Computed values

Task: estimate the DFT (PBEsol) result for orthorhombic Hf$_{3}$ZrO$_{8}$ in Cmmm (pressurized to 10 GPa) (remark: doubtful).
Answer: electron band mass 0.83 m_0

Task: estimate the DFT (PBEsol) result for Li3AgH4 in R-3m.
Answer: electron band mass 0.14 m_0

Q: What does vdW-DF2 give for K3Sb in P63/mmc (remark: doubtful: the gap is so narrow that the bands may be inverted)?
A: The electron band mass is 0.08 m_0.

Task: estimate the DFT (PBE) result for orthorhombic ScF$_{3}$ in Pnma (in the unit cell of YF$_{3}$).
Answer: electron band mass 6.23 m_0

When Si (phase not stated) is measured, the electron mass is 0.19 m_e (lowest value of the anisotropic mass).
Task: estimate the optB86b-vdW result for hexagonal diamond Si in P63/mmc.
Answer: electron band mass 0.28 m_0

Q: What does PBE+D3(BJ) give for α-GaPO$_{4}$ in P3$_{1}$21 (+2% (0001) biaxial strain)?
A: The electron band mass is 0.52 m_0.

In experiments on PbS (Fm-3m), the electron mass is 0.1 m_e.
Task: estimate the rev-vdW-DF2 result for orthorhombic PbS in Cmcm (remark: doubtful).
Answer: electron band mass 0.17 m_0

Task: estimate the r2SCAN+D3(BJ) result for rhombohedral BiSbSeTe$_{2}$ in R3m.
Answer: electron band mass 0.10 m_0

Q: What does r2SCAN+rVV10 give for MnNiC2O6 in R-3 (remark: doubtful)?
A: The electron band mass is 4.34 m_0.

Q: What does DFT (PBE) give for trigonal ScGaAl$_{4}$N$_{6}$ in P3m1?
A: The electron band mass is 1.02 m_0.

Q: What does PBEsol+U give for orthorhombic Pb$_{2}$SnTiO$_{6}$ in Pmm2?
A: The electron band mass is 0.52 m_0.

Task: estimate the DFT (PBEsol) result for tetragonal Ba$_{3}$Sn$_{2}$TiO$_{9}$ in P4/mmm.
Answer: electron band mass 0.25 m_0

Q: What does rev-vdW-DF2 give for orthorhombic Ge$_{3}$SO$_{6}$ in Cmcm?
A: The electron band mass is 0.67 m_0.

Task: estimate the PW91 result for monoclinic Mg$_{2}$Hg$_{2}$Se$_{3}$Te in Cm (remark: doubtful: the gap is so narrow that the bands may be inverted).
Answer: electron band mass 0.07 m_0

Task: estimate the PBE+D3(BJ) result for Al4SeS3 in P3m1.
Answer: electron band mass 0.52 m_0

Q: What does GLLB-SC give for orthorhombic Al$_{4}$P$_{3}$As in Amm2 (+2% (001) biaxial strain)?
A: The electron band mass is 0.36 m_0.